Within DFT (r2SCAN), CaPbGeO5 in C2/c, No. 15 is found to have a Bader volume averaged over Ca sites of 12.6 Å3, a Bader volume averaged over Pb sites of 13.5 Å3, a Bader volume averaged over Ge sites of 8.1 Å3 and a Bader volume averaged over O sites of 15.0 Å3. Within DFT (r2SCAN), Ag2Au2In in C2/m, No. 12 is found to have a Bader volume averaged over Ag sites of 16.9 Å3, a Bader volume averaged over Au sites of 20.2 Å3 and a Bader volume averaged over In sites of 16.6 Å3. Within r²SCAN+rVV10, Ba3(SH)4S in P-3m1 is found to have a Bader volume averaged over Ba sites of 28.5 Å3, a Bader volume averaged over H sites of 8.0 Å3 and a Bader volume averaged over S sites of 38.1 Å3. Within DFT (r2SCAN), Ba2Mg12Pt7 in P-6, No. 174 is found to have a Bader volume averaged over Ba sites of 26.1 Å3, a Bader volume averaged over Mg sites of 6.8 Å3 and a Bader volume averaged over Pt sites of 42.6 Å3. Within DFT (r2SCAN), Ba2ScHO3 in P4/nmm, No. 129 is found to have a Bader volume averaged over Ba sites of 25.4 Å3, a Bader volume averaged over Sc sites of 8.7 Å3, a Bader volume averaged over O sites of 14.8 Å3 and a Bader volume averaged over H sites of 15.6 Å3. Within DFT (r2SCAN), MgCuZn3 in Cmcm, No. 63 is found to have a Bader volume averaged over Mg sites of 6.6 Å3, a Bader volume averaged over Cu sites of 15.6 Å3 and a Bader volume averaged over Zn sites of 18.2 Å3. Sr3Pd2Al2 in Pbcm, No. 57 was studied in DFT (r2SCAN), where its Bader volume averaged over Sr sites equals 21.5 Å3, its Bader volume averaged over Pd sites equals 33.9 Å3 and its Bader volume averaged over Al sites equals 26.7 Å3. Within DFT (r2SCAN), Pd2VAl in P4/mmm, No. 123 is found to have a Bader volume averaged over Pd sites of 20.0 Å3, a Bader volume averaged over V sites of 11.9 Å3 and a Bader volume averaged over Al sites of 5.8 Å3. Within DFT (r2SCAN), SrAu4Cd2 in I4/mmm, No. 139 is found to have a Bader volume averaged over Sr sites of 17.8 Å3, a Bader volume averaged over Au sites of 23.8 Å3 and a Bader volume averaged over Cd sites of 17.3 Å3. Within DFT (r2SCAN), Hf5Ge3B in P63/mcm is found to have a Bader volume averaged over Hf sites of 14.5 Å3, a Bader volume averaged over Ge sites of 22.9 Å3 and a Bader volume averaged over B sites of 14.0 Å3. Y2TaNi9 in P4/mmm, No. 123 was studied in DFT (r2SCAN), where its Bader volume averaged over Y sites equals 12.7 Å3, its Bader volume averaged over Ta sites equals 12.7 Å3 and its Bader volume averaged over Ni sites equals 13.5 Å3. Li4FeH6 in Im-3m, No. 229 was studied in DFT (r2SCAN), where its Bader volume averaged over Li sites equals 3.6 Å3, its Bader volume averaged over Fe sites equals 11.9 Å3 and its Bader volume averaged over H sites equals 11.3 Å3. Sc7Al in Fm-3m, No. 225 was studied in DFT (r2SCAN), where its Bader volume averaged over Sc sites equals 18.8 Å3 and its Bader volume averaged over Al sites equals 40.1 Å3. apatite-type NaSr3Y(PO4)3F in P-3, No. 147 was studied in DFT (r2SCAN), where its Bader volume averaged over Na sites equals 8.9 Å3, its Bader volume averaged over Sr sites equals 16.7 Å3, its Bader volume averaged over Y sites equals 12.1 Å3, its Bader volume averaged over P sites equals 2.8 Å3, its Bader volume averaged over O sites equals 15.3 Å3 and its Bader volume averaged over F sites equals 17.1 Å3. Tl6SI4 in P4/mnc, No. 128 was studied in r²SCAN+rVV10, where its Bader volume averaged over Tl sites equals 32.6 Å3, its Bader volume averaged over S sites equals 27.1 Å3 and its Bader volume averaged over I sites equals 44.5 Å3. Ta4Nb3Mn in P4/mmm, No. 123 was studied in DFT (r2SCAN), where its Bader volume averaged over Ta sites equals 17.8 Å3, its Bader volume averaged over Nb sites equals 16.8 Å3 and its Bader volume averaged over Mn sites equals 14.9 Å3. FrSnP in P6_3mc, No. 186 was studied in r²SCAN+rVV10, where its Bader volume averaged over Fr sites equals 39.8 Å3, its Bader volume averaged over Sn sites equals 32.4 Å3 and its Bader volume averaged over P sites equals 30.1 Å3. Ca2FeO4 in I4/mmm was studied in r²SCAN+U, where its Bader volume averaged over Ca sites equals 11.8 Å3, its Bader volume averaged over Fe sites equals 6.4 Å3 and its Bader volume averaged over O sites equals 13.3 Å3. Within DFT (r2SCAN), ZrV in P4/nmm is found to have a Bader volume averaged over Zr sites of 20.3 Å3 and a Bader volume averaged over V sites of 17.8 Å3. Y3Mg3IrPdCu in P-6, No. 174 was studied in DFT (r2SCAN), where its Bader volume averaged over Y sites equals 16.9 Å3, its Bader volume averaged over Mg sites equals 8.2 Å3, its Bader volume averaged over Ir sites equals 39.4 Å3, its Bader volume averaged over Pd sites equals 36.5 Å3 and its Bader volume averaged over Cu sites equals 38.7 Å3. Within DFT (r2SCAN), HfCoGa in P-62m is found to have a Bader volume averaged over Hf sites of 13.6 Å3, a Bader volume averaged over Co sites of 15.9 Å3 and a Bader volume averaged over Ga sites of 15.7 Å3. Within r²SCAN+U, Mn(SeO3)2 in P2_1/c, No. 14 is found to have a Bader volume averaged over Mn sites of 6.6 Å3, a Bader volume averaged over Se sites of 15.3 Å3 and a Bader volume averaged over O sites of 14.7 Å3. CuZnF4 in Cmmm, No. 65 was studied in r²SCAN+U, where its Bader volume averaged over Cu sites equals 8.8 Å3, its Bader volume averaged over Zn sites equals 8.7 Å3 and its Bader volume averaged over F sites equals 12.6 Å3. Within DFT (r2SCAN), Cu6ZnO8 in Fm-3m is found to have a Bader volume averaged over Cu sites of 13.6 Å3, a Bader volume averaged over Zn sites of 8.6 Å3 and a Bader volume averaged over O sites of 11.2 Å3.